{"formula": "VNi5Pt6", "sg": "Cmmm", "xc": "DFT (r2SCAN)", "D(EF) with spin-orbit interaction [per eV per atom]": 0.87, "E_coh with spin-orbit coupling [eV atom⁻¹]": 5.12}
{"formula": "Zr3AuZn3", "sg": "Imm2", "xc": "DFT (r2SCAN)", "D(EF) with spin-orbit interaction [per eV per atom]": 0.64}
{"formula": "YSc4Pt5", "sg": "P4/mmm", "xc": "DFT (r2SCAN)", "D(EF) with spin-orbit interaction [per eV per atom]": 0.45, "E_coh with spin-orbit coupling [eV atom⁻¹]": 5.86}
{"formula": "Sc2HfPt2", "sg": "P4/mbm", "xc": "DFT (r2SCAN)", "D(EF) with spin-orbit interaction [per eV per atom]": 0.95, "E_coh with spin-orbit coupling [eV atom⁻¹]": 5.87}
{"formula": "BaIrAl9", "sg": "P63/mmc", "xc": "DFT (r2SCAN)", "D(EF) with spin-orbit interaction [per eV per atom]": 0.35}
{"formula": "UNi5Si3", "sg": "Pnma", "xc": "DFT (r2SCAN)", "D(EF) with spin-orbit interaction [per eV per atom]": 0.68}
{"formula": "MoRhIr2", "sg": "Ama2", "xc": "DFT (r2SCAN)", "D(EF) with spin-orbit interaction [per eV per atom]": 0.63}
{"formula": "HfRu4Zn2Ge", "sg": "P4/mmm", "xc": "DFT (r2SCAN)", "D(EF) with spin-orbit interaction [per eV per atom]": 0.74}
{"formula": "Mg5Tl2", "sg": "Ibam", "xc": "DFT (r2SCAN)", "D(EF) with spin-orbit interaction [per eV per atom]": 0.34}
{"formula": "Sc8PdAu2", "sg": "C2/m", "xc": "DFT (r2SCAN)", "D(EF) with spin-orbit interaction [per eV per atom]": 0.45}
{"formula": "Pd8Sn", "sg": "I4/mmm", "xc": "DFT (r2SCAN)", "D(EF) with spin-orbit interaction [per eV per atom]": 0.97}
{"formula": "Ca2MnIrO6", "sg": "P2_1/c", "xc": "r2SCAN+U", "D(EF) with spin-orbit interaction [per eV per atom]": 0.11}
{"formula": "VMnIr2", "sg": "P4/mmm", "xc": "DFT (r2SCAN)", "D(EF) with spin-orbit interaction [per eV per atom]": 0.83, "E_coh with spin-orbit coupling [eV atom⁻¹]": 5.66}
{"formula": "La2Au3Sb", "sg": "Fmmm", "xc": "DFT (r2SCAN)", "D(EF) with spin-orbit interaction [per eV per atom]": 0.33}
{"formula": "Mg2Pt5Au", "sg": "Pbam", "xc": "DFT (r2SCAN)", "D(EF) with spin-orbit interaction [per eV per atom]": 0.83}
{"formula": "Au5Zn4Ge", "sg": "P4/mmm", "xc": "DFT (r2SCAN)", "D(EF) with spin-orbit interaction [per eV per atom]": 0.24}
{"formula": "Y4NiTe", "sg": "Pnma", "xc": "DFT (r2SCAN)", "D(EF) with spin-orbit interaction [per eV per atom]": 0.59}
{"formula": "ordered NiSb0.75As0.25", "sg": "P-6m2", "xc": "DFT (r2SCAN)", "D(EF) with spin-orbit interaction [per eV per atom]": 0.47}
{"formula": "Ca2InSn", "sg": "P21/m", "xc": "DFT (r2SCAN)", "D(EF) with spin-orbit interaction [per eV per atom]": 0.38}
{"formula": "Sc3MgHf", "sg": "P2_1/m", "xc": "DFT (r2SCAN)", "D(EF) with spin-orbit interaction [per eV per atom]": 1.02, "E_coh with spin-orbit coupling [eV atom⁻¹]": 3.91}
{"formula": "epsilon-Cu3Sn", "sg": "Pmmn", "xc": "DFT (r2SCAN)", "D(EF) with spin-orbit interaction [per eV per atom]": 0.26}
{"formula": "Ta3WMo4", "sg": "P4/mmm", "xc": "DFT (r2SCAN)", "D(EF) with spin-orbit interaction [per eV per atom]": 0.49}
{"formula": "NbNiAuZn", "sg": "P4mm", "xc": "DFT (r2SCAN)", "D(EF) with spin-orbit interaction [per eV per atom]": 0.69}
{"formula": "Ti4IrAg", "sg": "P4/mmm", "xc": "DFT (r2SCAN)", "D(EF) with spin-orbit interaction [per eV per atom]": 0.51}